Computed values

Q: What does DFT (r2SCAN) give for a Ga atom (bonded to 4 O; 3.03 Å from the defect) at an O vacancy with one H 4.4 Å away (charge +1; as H on metal; the missing O was bonded to 2 Ga and 1 Zn; the metals nearest to the vacant site are Ga at 1.8 Å, Ga at 2.0 Å, Zn at 2.7 Å, Zn at 2.9 Å and Zn at 3.2 Å) in melt-quenched amorphous InGaZnO4 (quench rate 3 K/ps) (remark: not checked against measurements; a learned potential made the glass; without the cell's charged background, about 0.2 eV higher per unit of positive charge; with the core hole its sign may differ)?
A: The initial-state Ga 1s binding-energy shift (relative to its element's mean in the defect-free film) is 0.38 eV and the initial-state Ga 1s binding-energy shift (relative to the same atom without the defect) is 0.20 eV.

Q: What does DFT (r2SCAN) give for a Ga atom (neighbours O at 1.92, 1.94, 1.97, 2.00, 2.03 and 2.26 Å; nearest metal Ga at 2.74 Å) in a-In–Ga–Zn–O with cation ratio In:Ga:Zn = 1:4:1 (defect-free quenched configuration #8) (remark: not checked against measurements; a learned potential made the glass)?
A: The initial-state Ga 1s binding-energy shift (relative to its element's mean in the defect-free film) is -0.04 eV.

Task: estimate the DFT (r2SCAN) result for a Ga atom (bonded to 4 O; 2.45 Å from the defect) at interstitial H (charge +1; as a hydroxyl; nearest metals Ga at 2.4 Å, Zn at 2.5 Å, Ga at 2.6 Å, Zn at 3.1 Å and Zn at 3.1 Å) in a-Ga-Zn-O (cation ratio Ga:Zn = 1:1) (remark: not checked against measurements; a learned potential made the glass; includes a lasting rearrangement of the glass; without the cell's charged background, about 0.2 eV higher per unit of positive charge; with the core hole its sign may differ).
Answer: initial-state Ga 1s binding-energy shift (relative to its element's mean in the defect-free film) -0.32 eV and initial-state Ga 1s binding-energy shift (relative to the same atom without the defect) 0.09 eV

Q: What does DFT (r2SCAN) give for a Ga atom (bonded to 4 O; 2.64 Å from the defect) at interstitial H (charge -1; as a hydroxyl; nearest metals Ga at 2.6 Å, Ga at 2.6 Å, In at 2.6 Å, Ga at 2.6 Å and In at 2.7 Å) in amorphous In-Ga-Zn oxide (In:Ga:Zn = 3:2:1) (remark: not checked against measurements; a learned potential made the glass; it may ionize in a larger cell; metals trap two of the electrons, and in HSE06 such forms are almost never as stable as charge +1; without the cell's charged background, about 0.2 eV higher per unit of positive charge; with the core hole its sign may differ)?
A: The initial-state Ga 1s binding-energy shift (relative to its element's mean in the defect-free film) is 0.23 eV and the initial-state Ga 1s binding-energy shift (relative to the same atom without the defect) is -0.05 eV.

Q: What does DFT (r2SCAN) give for a Ga atom (bonded to 4 O; 3.52 Å from the defect) at an O vacancy (charge 0; the missing O was bonded to 2 Ga and 1 Zn; nearest metals Ga at 1.4 Å, Ga at 1.7 Å, Zn at 2.3 Å, Ga at 3.1 Å and Ga at 3.1 Å) in a-Ga-Zn-O (cation ratio Ga:Zn = 2:1) (remark: not checked against measurements; a learned potential made the glass; with the core hole its sign may differ)?
A: The initial-state Ga 1s binding-energy shift (relative to its element's mean in the defect-free film) is 0.36 eV and the initial-state Ga 1s binding-energy shift (relative to the same atom without the defect) is 0.04 eV.

Task: estimate the DFT (r2SCAN) result for a Ga atom (with a share of the trapped electrons; neighbours O at 1.86, 1.89 and 1.90 Å; nearest metal In at 2.62 Å; 4.11 Å from the defect) at interstitial H (charge -1; as a hydroxyl; nearest metals Ga at 2.3 Å, Ga at 2.7 Å, Ga at 2.7 Å, Ga at 2.7 Å and In at 2.8 Å) in amorphous In-Ga oxide (In:Ga = 1:5) (remark: not checked against measurements; a learned potential made the glass; metals trap two of the electrons, and in HSE06 such forms are almost never as stable as charge +1; includes a lasting rearrangement of the glass; without the cell's charged background, about 0.2 eV higher per unit of positive charge; with the core hole its sign may differ).
Answer: initial-state Ga 1s binding-energy shift (relative to its element's mean in the defect-free film) 0.02 eV and initial-state Ga 1s binding-energy shift (relative to the same atom without the defect) -0.06 eV

Q: What does DFT (r2SCAN) give for a Ga atom (neighbours O at 1.82, 1.84, 1.84 and 1.86 Å; nearest metal Ga at 2.94 Å) in amorphous In-Ga-Zn oxide (In:Ga:Zn = 1:3:2) (defect-free, quenched sample 8) (remark: not checked against measurements; a learned potential made the glass)?
A: The initial-state Ga 1s binding-energy shift (relative to its element's mean in the defect-free film) is -0.29 eV.

Q: What does DFT (r2SCAN) give for a Ga atom (bonded to 5 O; to 4 O without the defect; 3.84 Å from the defect) at interstitial H (charge -1; as a hydroxyl; nearest metals Ga at 2.4 Å, In at 2.8 Å, Ga at 2.9 Å, Ga at 3.1 Å and Ga at 3.4 Å) in amorphous In-Ga oxide (In:Ga = 1:2) (remark: not checked against measurements; a learned potential made the glass; metals trap two of the electrons, and in HSE06 such forms are almost never as stable as charge +1; without the cell's charged background, about 0.2 eV higher per unit of positive charge; with the core hole its sign may differ)?
A: The initial-state Ga 1s binding-energy shift (relative to its element's mean in the defect-free film) is 0.34 eV and the initial-state Ga 1s binding-energy shift (relative to the same atom without the defect) is 0.14 eV.

Q: What does DFT (r2SCAN) give for a Ga atom (bonded to 4 O; 3.34 Å from the defect) (the lower in shift of 2 such) at an O vacancy (charge 0; the missing O was bonded to 3 Ga; nearest metals Ga at 1.4 Å, Ga at 1.5 Å, Ga at 2.3 Å, Ga at 3.3 Å and Ga at 3.3 Å) in glassy Ga2O3 (remark: not checked against measurements; a learned potential made the glass; with the core hole its sign may differ)?
A: The initial-state Ga 1s binding-energy shift (relative to its element's mean in the defect-free film) is 0.11 eV and the initial-state Ga 1s binding-energy shift (relative to the same atom without the defect) is -0.01 eV.

Q: What does DFT (r2SCAN) give for a Ga atom (bonded to 4 O; 3.57 Å from the defect) at interstitial H (charge -1; as H on metal; nearest metals In at 1.8 Å, Zn at 1.9 Å, Zn at 2.5 Å, Zn at 3.0 Å and Zn at 3.0 Å) in a-In–Ga–Zn–O with cation ratio In:Ga:Zn = 1:3:6 (remark: not checked against measurements; a learned potential made the glass; usually not the lowest form at this charge; without the cell's charged background, about 0.2 eV higher per unit of positive charge; with the core hole its sign may differ)?
A: The initial-state Ga 1s binding-energy shift (relative to its element's mean in the defect-free film) is -0.08 eV and the initial-state Ga 1s binding-energy shift (relative to the same atom without the defect) is -0.11 eV.

Task: estimate the DFT (r2SCAN) result for a Ga atom (bonded to 6 O; 2.41 Å from the defect) at interstitial H (charge -1; as a hydroxyl; nearest metals Ga at 2.4 Å, In at 2.6 Å, In at 2.7 Å, In at 2.8 Å and In at 2.9 Å) in a-In-Ga-O (cation ratio In:Ga = 3:1) (remark: not checked against measurements; a learned potential made the glass; metals trap two of the electrons, and in HSE06 such forms are almost never as stable as charge +1; includes a lasting rearrangement of the glass; without the cell's charged background, about 0.2 eV higher per unit of positive charge; with the core hole its sign may differ).
Answer: initial-state Ga 1s binding-energy shift (relative to its element's mean in the defect-free film) -0.20 eV and initial-state Ga 1s binding-energy shift (relative to the same atom without the defect) 0.32 eV

Task: estimate the DFT (r2SCAN) result for a Ga atom (bonded to 4 O; to 5 O without the defect; 3.89 Å from the defect) at an O vacancy (charge 0; the missing O was bonded to 2 Ga and 1 Zn; nearest metals Zn at 1.6 Å, Ga at 1.7 Å, Ga at 1.7 Å, Ga at 3.2 Å and Ga at 3.7 Å) in a-Ga-Zn-O (cation ratio Ga:Zn = 5:1) (remark: not checked against measurements; a learned potential made the glass; with the core hole its sign may differ).
Answer: initial-state Ga 1s binding-energy shift (relative to its element's mean in the defect-free film) 0.12 eV and initial-state Ga 1s binding-energy shift (relative to the same atom without the defect) 0.06 eV

Task: estimate the DFT (r2SCAN) result for a Ga atom (bonded to 4 O; 2.52 Å from the defect) at interstitial H (charge -1; as a hydroxyl; nearest metals Zn at 2.4 Å, Zn at 2.4 Å, Ga at 2.5 Å, Zn at 2.9 Å and Zn at 3.1 Å) in a-Ga-Zn-O (cation ratio Ga:Zn = 1:2) (remark: not checked against measurements; a learned potential made the glass; metals trap two of the electrons, and in HSE06 such forms are almost never as stable as charge +1; includes a lasting rearrangement of the glass; without the cell's charged background, about 0.2 eV higher per unit of positive charge; with the core hole its sign may differ).
Answer: initial-state Ga 1s binding-energy shift (relative to its element's mean in the defect-free film) -0.33 eV and initial-state Ga 1s binding-energy shift (relative to the same atom without the defect) 0.22 eV

Task: estimate the DFT (r2SCAN) result for a Ga atom (bonded to 5 O; 3.69 Å from the defect) at interstitial H (charge +1; as a hydroxyl; nearest metals Zn at 2.4 Å, Zn at 2.5 Å, In at 2.5 Å, Ga at 2.7 Å and In at 2.7 Å) in a-In–Ga–Zn–O with cation ratio In:Ga:Zn = 2:1:3 (remark: not checked against measurements; a learned potential made the glass; includes a lasting rearrangement of the glass; without the cell's charged background, about 0.2 eV higher per unit of positive charge; with the core hole its sign may differ).
Answer: initial-state Ga 1s binding-energy shift (relative to its element's mean in the defect-free film) -0.06 eV and initial-state Ga 1s binding-energy shift (relative to the same atom without the defect) -0.13 eV

Task: estimate the DFT (r2SCAN) result for a Ga atom (bonded to 5 O; 3.20 Å from the defect) at an O vacancy (charge 0; the missing O was bonded to 2 Ga and 1 Zn; nearest metals Ga at 1.5 Å, Ga at 1.7 Å, Zn at 2.1 Å, Ga at 3.2 Å and In at 3.5 Å) in a-In–Ga–Zn–O with cation ratio In:Ga:Zn = 10:1:1 (remark: not checked against measurements; a learned potential made the glass; it may ionize in a larger cell; with the core hole its sign may differ).
Answer: initial-state Ga 1s binding-energy shift (relative to its element's mean in the defect-free film) 0.11 eV and initial-state Ga 1s binding-energy shift (relative to the same atom without the defect) -0.04 eV

Task: estimate the DFT (r2SCAN) result for a Ga atom (bonded to 4 O; to 5 O without the defect; 2.18 Å from the defect) at an O vacancy (charge +2; the missing O was bonded to 3 Ga; nearest metals Ga at 2.2 Å, Ga at 2.2 Å, Ga at 2.8 Å, Ga at 2.9 Å and Ga at 3.5 Å) in a-In-Ga-O (cation ratio In:Ga = 1:1) (remark: not checked against measurements; a learned potential made the glass; without the cell's charged background, about 0.2 eV higher per unit of positive charge; with the core hole its sign may differ).
Answer: initial-state Ga 1s binding-energy shift (relative to its element's mean in the defect-free film) 0.59 eV and initial-state Ga 1s binding-energy shift (relative to the same atom without the defect) 0.32 eV

Task: estimate the DFT (r2SCAN) result for a Ga atom (bonded to 4 O; to 5 O without the defect; 2.38 Å from the defect) at an O vacancy (charge 0; the missing O was bonded to 2 Ga and 2 Zn; nearest metals Ga at 1.3 Å, Zn at 1.8 Å, Zn at 2.0 Å, Ga at 2.4 Å and Ga at 3.2 Å) in amorphous In-Ga-Zn oxide (In:Ga:Zn = 1:2:1) (remark: not checked against measurements; a learned potential made the glass; includes a lasting rearrangement of the glass; with the core hole its sign may differ).
Answer: initial-state Ga 1s binding-energy shift (relative to its element's mean in the defect-free film) 0.46 eV and initial-state Ga 1s binding-energy shift (relative to the same atom without the defect) 0.05 eV

Task: estimate the DFT (r2SCAN) result for a Ga atom (bonded to 5 O; 3.58 Å from the defect) at interstitial H (charge -1; as a hydroxyl; nearest metals In at 2.6 Å, In at 2.6 Å, In at 2.8 Å, In at 2.9 Å and In at 3.3 Å) in amorphous In-Ga oxide (In:Ga = 2:1) (remark: not checked against measurements; a learned potential made the glass; metals trap two of the electrons, and in HSE06 such forms are almost never as stable as charge +1; without the cell's charged background, about 0.2 eV higher per unit of positive charge; with the core hole its sign may differ).
Answer: initial-state Ga 1s binding-energy shift (relative to its element's mean in the defect-free film) -0.45 eV and initial-state Ga 1s binding-energy shift (relative to the same atom without the defect) -0.03 eV